Simulation summary

Formula	Space group	Theory	Remark	Result
C16H12N2O5Zn	P21	r²SCAN+rVV10	-	calculated smallest valence-to-conduction band separation at the same k-point 2.94 eV
NaCaZnScSi4O12	#5	HSE06	-	calculated smallest valence-to-conduction band separation at the same k-point 6.82 eV; calculated band-gap energy (incl. SOC) 6.62 eV
RbLiAg2Br4	I222	HSE06	-	calculated smallest valence-to-conduction band separation at the same k-point 3.68 eV; calculated band-gap energy (incl. SOC) 2.50 eV
Fr3PuF7	Cm	HSE06	-	calculated smallest valence-to-conduction band separation at the same k-point 3.95 eV
Ba2SiSe4	#14	HSE06	-	calculated smallest valence-to-conduction band separation at the same k-point 3.14 eV; calculated band-gap energy (incl. SOC) 3.09 eV
AgCuFeF6 (silver copper iron fluoride)	#15	HSE06	-	calculated smallest valence-to-conduction band separation at the same k-point 3.13 eV
Y3Ag3SnSe8	R-3m	HSE06	-	calculated smallest valence-to-conduction band separation at the same k-point 0.78 eV; calculated band-gap energy (incl. SOC) 0.37 eV; calculated Eg^dir (with SOC) 0.67 eV
Cs2K2BeAs2 (cesium potassium beryllium arsenide)	#166	r²SCAN+rVV10	-	calculated smallest valence-to-conduction band separation at the same k-point 1.65 eV
ZnScInSe3 (zinc scandium indium selenide)	#11	r²SCAN+rVV10	-	calculated smallest valence-to-conduction band separation at the same k-point 1.41 eV
Tl3HoSc2Se6 (thallium holmium scandium selenide)	#12	HSE06	4f levels left out	calculated smallest valence-to-conduction band separation at the same k-point 1.80 eV; calculated band-gap energy (incl. SOC) 1.18 eV; calculated Eg^dir (with SOC) 1.64 eV
CuCd(AsO4)(OH)	Pnma	HSE06	-	calculated smallest valence-to-conduction band separation at the same k-point 3.42 eV
Rb6GeCl8	#148	HSE06	-	calculated smallest valence-to-conduction band separation at the same k-point 5.11 eV; calculated band-gap energy (incl. SOC) 4.99 eV
RbLiCeCl6 (rubidium lithium cerium chloride)	#163	HSE06	-	calculated smallest valence-to-conduction band separation at the same k-point 3.31 eV; calculated band-gap energy (incl. SOC) 3.23 eV
SrHf(AsO4)2	#147	HSE06	-	calculated smallest valence-to-conduction band separation at the same k-point 5.95 eV; calculated band-gap energy (incl. SOC) 5.82 eV; calculated Eg^dir (with SOC) 5.92 eV
C6H6Cl2KNO3S	#14	HSE06	-	calculated smallest valence-to-conduction band separation at the same k-point 4.49 eV; calculated band-gap energy (incl. SOC) 4.40 eV
PNF2	Cmc21	GW (G₀W₀@r²SCAN)	-	calculated smallest valence-to-conduction band separation at the same k-point 9.66 eV; VBM quasiparticle weight Z 0.82; Z factor at the conduction band edge 0.87